Calculations on H2O adsorbed on a full inhibitor layer of 3-hexyne (bound by hexyne + H* → C6H11*; 2.7 per nm²) on a-MoO3 with 4.1 OH/nm² (Mo native oxide model) (A = 1.46 nm² per cell) with r2SCAN+rVV10 (remark: one patch of a glass that a learned potential made) yield a shortest distance from the molecule's O to the surface's Mo of 2.33 Å, a shortest distance from the molecule's H to the surface's O of 1.82 Å and a Q_Bader(adsorbate) of 0.05 e.